First-principles data

Task: estimate the PBE result for the rubidium scandium tantalum oxide RbScTa₂O₆ in I4̄2m.
Answer: atomic volume 12.6 Å3/atom

Task: estimate the PET-OMat-S (machine-learned potential) result for the tungsten vanadium oxide WVO₄ in Cmmm (remark: doubtful: it relaxed to a cell whose proportions differ from the given one's by over 8%).
Answer: atomic volume 11.5 Å3/atom

Task: estimate the GFN1-xTB (tight binding) result for B20 cobalt monosilicide in P2₁3 (-1.5% (001) biaxial strain).
Answer: atomic volume 11.3 Å3/atom

Q: What does PET-OMat-S (machine-learned potential) give for the ruthenium nickel silicide RuNiSi₄ in R3̄m (at p = 4.5 GPa)?
A: The atomic volume is 13.9 Å3/atom.